Simulation summary

formula, symmetry, method, result
ZrNi5Al4, No. 123, r²SCAN, colour CIELAB (L*) 71; colour CIELAB (a*) 4; colour CIELAB (b*) -2; colour CIELAB (C*) 4
La2MgAl, No. 123, r²SCAN, interband ε2 (0.5 eV) 38; interband ε2 (0.75 eV) 34; interband ε2 (1 eV) 43; interband ε2 (1.25 eV) 39; interband ε2 (1.5 eV) 30; interband ε2 (2 eV) 25